Simulation summary

At the RPBE at r²SCAN's lattice level, a pair made of a Mg dopant on a Si site and a F interstitial (Mg_Si–F_i) in 4H-SiC (4H polytype, charge -1, C1 but nearly Cs symmetry, local vibrational mode: the 2nd highest of 6 found about its light atoms, mostly of atoms other than the defect's F and Mg) (remark: the structure changed as it relaxed; further local modes may be missing; may lie within the host's longitudinal optical band) shows a harmonic wavenumber of 980 cm-1.